- tetragonal Sn3ZrSr4O12 (space group No. 83): DFT-PBE (remark: doubtful: the cell and its end members may not have kept one structure) energy of mixing from SrSnO3 and SrZrO3 in the I4/mcm structure -10.47 meV/atom